Simulation summary

At the r²SCAN on HSE06 geometries level, a substitutional Mn impurity at the Hf site in hafnon (hafnium orthosilicate) (charge +1, spin 2, about Cs symmetry, nucleus: O with 1 Si at 1.64 Å, 1 Mn at 1.89 Å and 1 Hf at 2.19 Å, 1.89 Å from the atom with the most spin, mean of 2 alike) (remark: the ground state is unsure; the sign means little, as η is near 1) shows a ¹⁷O quadrupole coupling constant of 5.21 MHz.
At the r²SCAN on HSE06 geometries level, the complex formed by a substitutional C impurity at the O site and a substitutional Ge impurity at the Zr site in monoclinic zirconium dioxide (P2$_{1}$/c) (charge +1, spin 1/2, on the O site with 4 Zr at a mean 2.21 Å, about C1 symmetry, nucleus: O with 3 Zr at 2.09 to 2.18 Å, 2.73 Å from the atom with the most spin) (remark: this charge is never the stable one) shows a ¹⁷O quadrupole coupling constant of -1.21 MHz and a spin density integrated over the atom's Voronoi cell of 0.020 electrons.
According to r²SCAN on HSE06 geometries, the complex formed by a substitutional W impurity at the In site and a Zn antisite on the Ga site in IGZO (InGaZnO$_{4}$) (P2/m) (Ga and Zn ordered in rows, charge 0, spin 1, on the In site with 6 O at a mean 2.19 Å, about Cs symmetry, nucleus: O with 1 W at 2.03 Å, 1 Zn at 2.05 Å and 2 In at 2.19 to 2.24 Å, 2.03 Å from the atom with the most spin, mean of 2 alike) (remark: sensitive to the k-mesh) has a ¹⁷O quadrupole coupling constant of 0.64 MHz and a spin density integrated over the atom's Voronoi cell of 0.048 electrons.
At the r²SCAN on HSE06 geometries level, a substitutional Ru impurity at the Sn site in rutile stannic oxide (P4$_{2}$/mnm) (charge 0, spin 1, about D2h symmetry, nucleus: O with 1 Ru at 2.01 Å and 2 Sn at 2.07 Å, 2.01 Å from the atom with the most spin, mean of 4 alike) shows a ¹⁷O quadrupole coupling constant of 5.75 MHz and a spin density integrated over the atom's Voronoi cell of 0.067 electrons.
According to DD-PBE0 on HSE06 geometries, a substitutional Ag impurity at the Ti site in rutile titania (P4$_{2}$/mnm) (charge -2, spin 1/2, about C2h symmetry, nucleus: O with 2 Ti at 1.81 to 1.85 Å and 1 Ag at 2.30 Å, 2.3 Å from the atom with the most spin, mean of 2 alike) (remark: the sign means little, as η is near 1) has a ¹⁷O quadrupole coupling constant of 1.06 MHz.
At the PBEsol on HSE06 geometries level, Ag on Zn's site next to a vacancy of Zn in wurtzite ZnO (P63mc) (charge -2, spin 1/2, about Cs symmetry, nucleus: O with 2 Zn at 1.89 Å and 1 Ag at 1.97 Å, 1.97 Å from the atom with the most spin) (remark: the sign means little, as η is near 1) shows a ¹⁷O quadrupole coupling constant of 5.40 MHz.
According to r²SCAN on HSE06 geometries, C on O's site next to La on Hf's site in HfO2 (Pca21) (charge 0, spin 1/2, on the O site with 4 Hf at a mean 2.18 Å, about C1 symmetry, nucleus: O with 1 C at 1.41 Å and 3 Hf at 2.27 to 2.32 Å, 1.41 Å from the atom with the most spin) (remark: the electron may be partly the host's own) has a ¹⁷O quadrupole coupling constant of -7.32 MHz and a spin density integrated over the atom's Voronoi cell of 0.128 electrons.
At the r²SCAN on HSE06 geometries level, the complex formed by a substitutional Al impurity at the Zr site and a substitutional N impurity at the O site in ordered Hf$_{0.5}$Zr$_{0.5}$O$_{2}$ (Pc) (polar orthorhombic phase, Hf and Zr in alternate (001) planes, charge -1, spin 1/2, on the O site with 1 Hf and 2 Zr at a mean 2.11 Å, about C1 symmetry, nucleus: O with 2 Hf at 2.05 to 2.12 Å and 1 Zr at 2.16 Å, 2.88 Å from the atom with the most spin) shows a ¹⁷O quadrupole coupling constant of 1.72 MHz and a spin density integrated over the atom's Voronoi cell of 0.020 electrons.
According to r²SCAN on HSE06 geometries, the complex formed by a substitutional Zr impurity at the Si site and a substitutional Zr impurity at the Si site in quartz (silicon dioxide) (P3$_{2}$21) (charge +1, spin 1/2, about C1 symmetry, nucleus: O with 2 Zr at 2.10 to 2.17 Å, with the most spin) has a ¹⁷O quadrupole coupling constant of -14.3 MHz and a spin density integrated over the atom's Voronoi cell of 0.842 electrons.
According to r²SCAN on HSE06 geometries, Ge on Y's site next to interstitial H in cubic Y2O3 (Ia-3) (charge +1, spin 1/2, on the Y site with 6 O at a mean 2.28 Å, about C1 symmetry, nucleus: O with 1 H at 0.98 Å and 3 Y at 2.25 to 2.38 Å, 3.07 Å from the atom with the most spin) (remark: this charge is never the stable one) has a ¹⁷O quadrupole coupling constant of -7.36 MHz and a spin density integrated over the atom's Voronoi cell of 0.060 electrons.
At the r²SCAN on HSE06 geometries level, the complex formed by a substitutional Ge impurity at the Al site and a substitutional N impurity at the O site in alpha-aluminum oxide (charge +1, spin 1/2, about C1 symmetry, nucleus: O with 4 Al at 1.86 to 2.05 Å, 2.7 Å from the atom with the most spin, mean of 2 alike) shows a ¹⁷O quadrupole coupling constant of 2.27 MHz and a spin density integrated over the atom's Voronoi cell of 0.047 electrons.
According to r²SCAN on HSE06 geometries, a substitutional Co impurity at the Ti site in tetragonal STO (I4/mcm) (charge -2, spin 3/2, about Ci symmetry, nucleus: O with 1 Ti at 1.81 Å, 1 Co at 2.05 Å and 4 Sr at 2.70 to 2.79 Å, 2.05 Å from the atom with the most spin, mean of 6 alike) (remark: some of the distortion may be the host's own) has a ¹⁷O quadrupole coupling constant of -0.75 MHz and a spin density integrated over the atom's Voronoi cell of 0.050 electrons.
At the PBEsol on HSE06 geometries level, the complex formed by a substitutional Y impurity at the Zr site and an O vacancy in zircon (ZrSiO$_{4}$) (charge 0, spin 1/2, about Cs symmetry, nucleus: O with 1 Si at 1.63 Å and 2 Zr at 2.13 to 2.32 Å, 3.31 Å from the atom with the most spin, mean of 2 alike) (remark: this charge is never the stable one; the sign means little, as η is near 1) shows a ¹⁷O quadrupole coupling constant of -2.65 MHz.
At the r²SCAN on HSE06 geometries level, As on Ga's site in beta-Ga2O3 (C2/m) (charge +1, spin 1/2, on the Ga site with 4 O at a mean 1.84 Å, about Cs symmetry, nucleus: O with 1 As at 1.77 Å and 2 Ga at 1.90 to 2.11 Å, 1.77 Å from the atom with the most spin, mean of 2 alike) (remark: this charge is never the stable one) shows a ¹⁷O quadrupole coupling constant of 7.79 MHz and a spin density integrated over the atom's Voronoi cell of 0.052 electrons.
At the r²SCAN on HSE06 geometries level, Na on Mg's site in MgO (Fm-3m) (charge 0, spin 1/2, about Cs symmetry, nucleus: O with 6 Mg at 2.09 to 2.14 Å, 2.88 Å from the atom with the most spin) (remark: HSE06, which gave the structure, may spread the hole too far; its structure isn't quite that of the measured centre) shows a ¹⁷O quadrupole coupling constant of -0.84 MHz and a spin density integrated over the atom's Voronoi cell of 0.049 electrons.
According to HSE06, the complex formed by a substitutional Sb impurity at the Ge site and a Ge vacancy in rutile germania (charge -2, spin 1/2, about C1 symmetry, nucleus: O with 2 Ge at 1.91 Å, with the most spin) (remark: the sign means little, as η is near 1) has a ¹⁷O quadrupole coupling constant of -13.4 MHz and a quadrupole asymmetry parameter of 0.92.